Simulation summary

orthorhombic CRb(010) surface (Pnma), thickness t = 9.4 Å / HISS+SOC / electron affinity 0.5 eV
trigonal AlAs2In5N4 (P3m1), Cd(In) center (site 1 of 5), 1 of 15 replaced / HSE06 (remark: doubtful: it includes the strain energy of another functional's geometry) / substitution energy 0.0 eV
hexagonal CePdSb(11-20) surface (P6_3/mmc), thickness t = 4.6 Å / PBEsol / work function 3.9 eV
monoclinic Ba3CaO6Pd2 (C2) / r2SCAN / density 6.381 g/cm³ / mean distance to the nearest neighbour 2.209 Å / lattice constant a 5.513 Å / lattice constant b 13.06 Å / lattice constant c 5.512 Å / β of the conventional cell 93.96 °